{"formula": "Cs2MgZnTl2F8", "sg": "Amm2", "xc": "HSE06+BSE", "Eb (lowest direct exciton) [eV]": 1.061, "first bright exciton energy EX [eV]": 4.595, "n(589 nm) with excitonic effects": 1.802}
{"formula": "LiTiSi2O6", "sg": "C2/c", "case": "(110) surface, 12.6 Å film", "xc": "r2SCAN", "total magnetic moment per atom [Bohr magnetons per atom]": 0.10}